DFT results

DFT (r2SCAN) run on Sn2SSe, atomically thin sheet (remark: doubtful: it relaxed to a cell whose proportions differ from the given one's by over 8%; without LO-TO splitting) finished: highest zone-center phonon = 285 cm-1
MACE-MPA-0 (machine-learned potential) run on AlGa2InO6 (space group R3, rhombohedral) (remark: without LO-TO splitting) finished: highest zone-center phonon = 650 cm-1
MACE-MPA-0+D3(BJ) (machine-learned potential) run on TiAl2PbO6 (space group Imm2, orthorhombic) (remark: without LO-TO splitting) finished: highest zone-center phonon = 792 cm-1
MACE-MPA-0 (machine-learned potential) run on Mn2LaCaO6 (space group Fm-3m, cubic) (remark: without LO-TO splitting) finished: highest zone-center phonon = 488 cm-1
DFT-PBEsol run on MnSe (space group P63/mmc, hexagonal) (remark: without LO-TO splitting) finished: highest zone-center phonon = 194 cm-1
PET-MAD-S 1.6 (machine-learned potential) run on Hf2Ti2ZrN5 (space group R3m, rhombohedral) (remark: without LO-TO splitting) finished: highest zone-center phonon = 557 cm-1
SevenNet-0 (machine-learned potential) run on Au2PbPSb (space group Amm2) (remark: without LO-TO splitting) finished: highest zone-center phonon = 350 cm-1
PBE+D3(BJ) run on ZrGeTe (space group P4/nmm, tetragonal), uniaxial strain ∥ [001]: +2.4%, transverse dimensions constant (remark: without LO-TO splitting) finished: highest zone-center phonon = 233 cm-1
PET-MAD-S 1.6+D3(BJ) (machine-learned potential) run on CaBa3Cl8 (space group Pm-3m, cubic) (remark: without LO-TO splitting) finished: highest zone-center phonon = 211 cm-1
PET-OMat-S (machine-learned potential) run on NiPtCo3Fe5 (space group Amm2, orthorhombic) (remark: without LO-TO splitting) finished: highest zone-center phonon = 293 cm-1
DFT-PBE run on CaZnPI (space group R3m) (remark: without LO-TO splitting) finished: highest zone-center phonon = 286 cm-1
GFN1-xTB (tight binding) run on WMo3S8 (space group Pmm2) (remark: doubtful: it relaxed to a cell whose proportions differ from the given one's by over 8%; without LO-TO splitting) finished: highest zone-center phonon = 429 cm-1